First-principles data

Calculations on Cu3Ag (space group #139) (in the Cu3In lattice) with hybrid DFT (HSE06) (remark: doubtful) yield an average Fermi velocity of 12.97 10⁵ m/s.

With DFT (LDA), we obtain for MnNi5 (space group #65) (remark: doubtful: it includes the strain energy of another functional's geometry) a formation energy from the elements of 0.00 eV per atom.